First-principles data

the reaction CH3C(CH)(O)O* → CH3C(O)O* + CH* on Ru(10-11) / optB88-vdW//rev-vdW-DF2 (remark: the same calculation in rev-vdW-DF2 missed its lab check) / activation barrier from the adsorbed reactant 0.26 eV